First-principles data

When a surface Zn atom (bonded to 3 O, and to 2 F of the adsorbate; 3.1 Å below the adsorbate-free surface's top heavy atom) beside reacted F2 (split into F (on Ga and Zn) and F (on Zn)) on bare a-InGaZnO$_4$ surface (surface coverage 0.86 nm⁻²) is calculated with PBEsol ΔSCF on r2SCAN+rVV10 geometries (remark: its lab check passed, but had no case like this; one small patch, and a learned potential made the glass; other products may be lower), the ΔBE(Zn 2p3/2) vs. the substrate peak is 0.40 eV.
When BH$_2$N(C(CH$_3$)(NCH$_3$))(CH$_3$) adsorbed on the Co(0001) surface is calculated with detailed balance with unit sticking on r2SCAN+rVV10//rev-vdW-DF2 (remark: the same calculation in rev-vdW-DF2 missed its lab check on binding energies), the lg(k$_{des}$/s⁻¹) at T = 200 °C is -8.8, the lg(k$_{des}$/s⁻¹) at T = 300 °C is -3.8 and the lg(k$_{des}$/s⁻¹) at T = 400 °C is -0.3.
When the reaction O-H* + HfCl4 → O-HfCl3* + HCl at a full inhibitor layer of (dimethylamino)trimethylsilane (bound by SiMe3(NMe2) + H* → SiC3H9* + C2H7N; 2.8 per nm²), less one molecule per cell, on a-SiO$_2$ slab with 4.1 surface OH per nm² (1.45 nm² surface unit cell) is calculated with ωB97M-V//r2SCAN+rVV10 (remark: not checked against measurements; one patch of a glass that a learned potential made; the slab has a lower form), the transition-state level, with the zero of energy at the separated reactants is -0.23 eV, the barrier height measured from the adsorbed state is 0.82 eV, the transition-state energy difference between the inhibited and uninhibited surfaces (inhibited − uninhibited, each at its best site) is 0.49 eV, the reaction energy to the adsorbed products, relative to the separated reactants is -0.61 eV and the reaction energy between isolated reactants and isolated products is -0.16 eV.
When the etch step *HfF5 + *O + HF(g) + HF(g) → *HfF5-F + *O-H + HF(g) (HF splitting its H-F bond over HfF5 and O, with a second HF as the proton's relay) on non-crystalline HfO$_2$ with 6.7 F atoms per square nanometre (at a site where one Hf atom starts bonded to F at 1.89, F at 2.06, F at 2.09, F at 2.15, F at 2.16, O at 1.96 Å, 1.19 nm² cell) is calculated with r2SCAN+rVV10 (remark: not checked against measurements; a better way to the gas may need less; one patch of a glass that a learned potential made; one site of one small amorphous model; the barrier may be largely the molecule's release from another site; the surface is metastable, as it has a lower form), the highest overall barrier between any state and a later state, with the desorption step counted is 1.09 eV.
We ran CCSD(T)//PBE0-D3(BJ) on the gas-phase reaction Zr(NMe2)3(dmae) → Zr(NMe2)3 + dmae (dmae: 2-dimethylaminoethoxo) (remark: not checked against measurements) and found that its DH_298 (bond dissociation enthalpy) is 530.1 kJ mol⁻¹.
When one Ti atom on free-standing monolayer 1H-MoS2 with Nb in place of one Mo is calculated with RPBE on r2SCAN+rVV10 geometries (remark: the same calculation in r2SCAN+rVV10 missed its lab check), the binding energy at the global-minimum site with respect to the free atom, positive if bound is 3.64 eV, the relative energy of the permeation transition state (reference: isolated atom) is -0.24 eV, the most favourable site energy, adatom on the perfect sheet taken as zero is -1.56 eV and the E$_{TS}$ for penetration vs. adatom on the pristine sheet is 1.84 eV.
When the gas-phase reaction Sn(OEt)4 + H2S → Sn(OEt)3(SH) + EtOH is calculated with PBE0-D3(BJ) (remark: not checked against measurements), the enthalpy of reaction at 298 K is -41.6 kJ mol⁻¹ and the entropy of reaction, ΔS$_{rxn}$ (T = 298 K, P = 1 bar) is 31 J/(mol K).
We ran r2SCAN+rVV10//rev-vdW-DF2 on CH4 adsorbed on Si-terminated IrSi(011) (axes b < a < c) (remark: the same calculation in rev-vdW-DF2 missed its lab check) and found that its E$_{ad}$ (negative = bound) is -0.19 eV.